First-principles data

Cu2CdSiS4 (space group Pmn21) by M05-2X → calculated band gap 5.05 eV; vs observed: band gap = 2.45 eV (wurtz-stannite, 300 K, indirect)
NiRu2W (space group I4/mmm, no. 139) by DFT-LDA → calculated band gap 0.00 eV
ScInN2 (space group R3m), +0.75% uniaxial strain along [0001] by AM05 → calculated band gap 1.27 eV
MgCaAsO4F (space group C2/c, no. 15) by HSE06 hybrid DFT → calculated band gap 6.32 eV
Ni3Ca2As (space group R-3m, no. 166), constrained to the Ca2Rh3As lattice by HSE06 hybrid DFT → calculated band gap 0.00 eV
Mn2LaGe2N (space group Cmmm, no. 65), biaxial ε_∥ = -1%, (001) plane by HSE03 → calculated band gap 0.00 eV
Ga2Zr6P (space group P-62m, no. 189) by DFT-LDA → calculated band gap 0.00 eV
In3Ga2P3Sb2 (space group R3m), +2% uniaxial strain along [1-100] by HSE06 hybrid DFT → calculated band gap 0.00 eV
ordered Sn0.75Ge0.25O2 (space group R-3, no. 148) by HISS+SOC → calculated band gap 3.74 eV
Zn2NaRbAs2 (space group P-3m1, no. 164), constrained to the RbNaZn2P2 lattice by r2SCANh → calculated band gap 1.52 eV
SnGe2SiTe8 (space group P-4, no. 81) by HISS (remark: doubtful: it relaxed to a cell whose proportions differ from the given one's by over 8%) → calculated band gap 1.47 eV
RbNaLiH3 (space group Imm2) by r2SCAN meta-GGA → calculated band gap 3.30 eV
ordered In0.5Al0.5Sb (space group P3m1, no. 156), +4.5% biaxial strain in (11-20), no Poisson relaxation by HSE06 hybrid DFT (remark: doubtful: the gap is so narrow that the bands may be crossed or inverted) → calculated band gap 0.12 eV
YLiSeTe (space group R3m, no. 160) by HSE06 hybrid DFT → calculated band gap 1.81 eV
ZnCs2Cl2Br2 (space group I4/mmm, no. 139) by r2SCAN0+SOC → calculated band gap 5.23 eV
lithium hexafluorotitanate (space group Fm-3m, no. 225) by B3PW91 → calculated band gap 7.36 eV
MoSi2-type Au2Al (space group I4/mmm), +1% biaxial strain in the (001) plane, other dimensions held by DFT-LDA → calculated band gap 0.00 eV; vs observed: unstrained Au2Al (phase not stated): band gap = 0 eV (metallic, no gap)
PtSSe (space group P-3m1, no. 164) by r2SCAN meta-GGA → calculated band gap 0.28 eV
GaIn2Se3 (space group C2/m, no. 12) by DFT-LDA → calculated band gap 0.61 eV
AlGaCu2S3Se (space group P1, no. 1) by r2SCAN meta-GGA → calculated band gap 1.51 eV
InYS3 (space group R3c, no. 161) by DD-RSH-CAM → calculated band gap 2.84 eV
PtSnS2SeTe (space group P1, no. 1) by r2SCAN+D3(BJ) → calculated band gap 0.22 eV
PbAgSeF (space group P4/nmm, no. 129), biaxial ε_∥ = -0.5%, (001) plane by HSE06 hybrid DFT → calculated band gap 2.00 eV
NbAlCa2O6 (space group I4/m, no. 87), constrained to the Sr2AlNbO6 lattice by DD-r2SCANH+SOC → calculated band gap 5.69 eV